DFT results

1. amorphous SiO2 with 4.1×10¹⁴ OH/cm², reaction O-H* + LaCp3 → O-La(C5H5)2* + CpH (LaCp3 = tris(cyclopentadienyl)lanthanum), 1.45 nm² cell: r2SCAN+rVV10 (remark: one patch of a glass that a learned potential made; the slab has a lower form) H-C distance at the transition state (a bond that the reaction forms) 1.37 Å, La-O distance at the transition state (a bond that the reaction forms) 2.61 Å, O-H distance at the transition state (a bond that the reaction breaks) 1.26 Å, La-C distance at the transition state (a bond that the reaction breaks, shortest of 5) 2.94 Å, La-C distance at the transition state (a bond that the reaction breaks, longest of 5) 3.23 Å, lower bound on the transition state's imaginary frequency 980 cm-1
2. W(110) clean surface, reaction C5H5* + H* → CpH (ligand's removal by adsorbed hydrogen; following CpH → C5H5* + H*), 1.13 nm² cell: r2SCAN+rVV10 H-C distance at the transition state (a bond that the reaction forms) 1.46 Å, H-W distance at the transition state (a bond that the reaction breaks, shortest of 3) 2.36 Å, H-W distance at the transition state (a bond that the reaction breaks, longest of 3) 4.71 Å, C-W distance at the transition state (a bond that the reaction breaks, shortest of 9) 2.14 Å, C-W distance at the transition state (a bond that the reaction breaks, longest of 9) 3.65 Å, lower bound on the transition state's imaginary frequency 925 cm-1
3. Ru(0001) clean surface, reaction Pt(MeCp)Me3 → C9H15Pt* + H* (dissociative adsorption), 1.01 nm² cell: r2SCAN+rVV10 H-C distance at the transition state (a bond that the reaction breaks) 1.40 Å, lower bound on the transition state's imaginary frequency 828 cm-1
4. amorphous Al2O3 with 7.2×10¹⁴ OH/cm², reaction O-H* + Hf(MeCp)2Me(OMe) → O-Hf(MeCp)2(OMe)* + CH4 (Hf(MeCp)2Me(OMe) = methoxo(methyl)bis(methylcyclopentadienyl)hafnium), 2.22 nm² cell: r2SCAN+rVV10 (remark: one patch of a glass that a learned potential made; the slab has a lower form) H-C distance at the transition state (a bond that the reaction forms) 1.44 Å, Hf-O distance at the transition state (a bond that the reaction forms) 2.06 Å, O-H distance at the transition state (a bond that the reaction breaks) 1.16 Å, Hf-C distance at the transition state (a bond that the reaction breaks) 2.57 Å, lower bound on the transition state's imaginary frequency 1132 cm-1, zero-point correction to the transition-state energy (relative to the separated reactants) 0.02 eV
5. amorphous HfO2 with 6.7×10¹⁴ OH/cm², reaction O-H* + HfCp(OMe)3 → O-Hf(OMe)3* + CpH (HfCp(OMe)3 = (cyclopentadienyl)trimethoxohafnium), 1.19 nm² cell: r2SCAN+rVV10 (remark: one patch of a glass that a learned potential made) H-C distance at the transition state (a bond that the reaction forms) 1.34 Å, Hf-O distance at the transition state (a bond that the reaction forms) 2.05 Å, O-H distance at the transition state (a bond that the reaction breaks) 1.31 Å, lower bound on the transition state's imaginary frequency 1009 cm-1
6. amorphous TiO2 with 4.1×10¹⁴ OH/cm², reaction O-H* + hexyne → O-(hexyne·H)* (hexyne = 3-hexyne), 1.46 nm² cell: r2SCAN+rVV10 (remark: one patch of a glass that a learned potential made; the saddle may be that of another motion) H-C distance at the transition state (a bond that the reaction forms) 1.13 Å, C-O distance at the transition state (a bond that the reaction forms) 2.45 Å, O-H distance at the transition state (a bond that the reaction breaks) 1.69 Å, lower bound on the transition state's imaginary frequency 78 cm-1, zero-point correction to the transition-state energy (relative to the separated reactants) -0.02 eV
7. NH2/NH3-terminated AlN(0001), with NH2 on 3/4 and NH3 on 1/4 of the topmost Al atoms, reaction N-H* + RuCpEt(CO)2 → N-Ru(C5H5)(CO)2* + C2H6 (RuCpEt(CO)2 = dicarbonyl(cyclopentadienyl)(ethyl)ruthenium), 1.00 nm² cell: r2SCAN+rVV10 (remark: the polar slab has an unscreened field) H-C distance at the transition state (a bond that the reaction forms) 1.30 Å, Ru-N distance at the transition state (a bond that the reaction forms) 3.61 Å, N-H distance at the transition state (a bond that the reaction breaks) 1.70 Å, Ru-C distance at the transition state (a bond that the reaction breaks) 2.35 Å, lower bound on the transition state's imaginary frequency 973 cm-1
8. hydroxylated monoclinic ZrO2(-111) with 4.5 bridging OH nm⁻², reaction O-H* + Ru(PhEt)(Et-chd) → O-Ru(Et-chd)(PhEt·H)* (Ru(PhEt)(Et-chd) = (1-ethyl-1,4-cyclohexadiene)(ethylbenzene)ruthenium), 1.33 nm² cell: r2SCAN+rVV10 H-C distance at the transition state (a bond that the reaction forms) 1.43 Å, Ru-O distance at the transition state (a bond that the reaction forms) 2.31 Å, O-H distance at the transition state (a bond that the reaction breaks) 1.32 Å, lower bound on the transition state's imaginary frequency 1310 cm-1